Calculated properties

[r²SCAN] GaSnF7 (Imma): net spin moment = 0.00 μB per atom
[r²SCAN] In2Zr6C3S6 (R-3): net spin moment = 0.00 μB per atom
[r²SCAN] CsLa12Zn6Ge5AsO13 (P2/m): net spin moment = 0.00 μB per atom
[r2SCAN+rVV10] TaW2In (P4/nmm): net spin moment = 0.00 μB per atom
[OFR2] TiTaAl2 (P4/mmm): net spin moment = 0.00 μB per atom
[r2SCAN+U] ilmenite-type zinc metatitanate: net spin moment = 0.00 μB per atom
[r²SCAN] Sc2Co5NiB (I4mm): net spin moment = 0.42 μB per atom
[r²SCAN] Rb3GdSc2O6 (C2/m) (remark: the magnetic order is undecided): net spin moment = 0.58 μB per atom
[r²SCAN] Ta9W6TlIn2 (Pmmn): net spin moment = 0.00 μB per atom
[r²SCAN] Zr2OsPd2Cd2 (I4/mmm): net spin moment = 0.00 μB per atom
[r²SCAN] BiIn2O3F3 (Pca21): net spin moment = 0.00 μB per atom
[r2SCAN+rVV10] Nb2SiTe4 (P2_1/c): net spin moment = 0.00 μB per atom
[r²SCAN] Ni11Ir24In (Pmmm) (remark: the magnetic order is undecided): net spin moment = 0.04 μB per atom
[r²SCAN] Rb3CuZn2Mo4O16 (I-42d): net spin moment = 0.00 μB per atom
[r²SCAN] Th3CN2 (P-3m1): net spin moment = 0.00 μB per atom
[r2SCANh] Cu15IrB16S32 (P-4): net spin moment = 0.00 μB per atom
[r²SCAN] cobalt sulfoantimonide (Pbca): net spin moment = 0.00 μB per atom
[r²SCAN] Co3Ni2CuTe2 (P3m1): net spin moment = 0.00 μB per atom
[r²SCAN] Mn2FeRh4Pb (Pmmn): net spin moment = 1.75 μB per atom
[r²SCAN] Cu3Ta4O12 (R3c) (remark: the magnetic order is undecided): net spin moment = 0.05 μB per atom
[r²SCAN] Li4MgZn2S5 (P-4m2): net spin moment = 0.00 μB per atom
[r²SCAN] Li2SrBr4 (P4122): net spin moment = 0.00 μB per atom
[r²SCAN] Cr4GaB4 (Pmmm): net spin moment = 0.00 μB per atom
[r2SCAN+rVV10] MgHfSe3 (Fddd): net spin moment = 0.00 μB per atom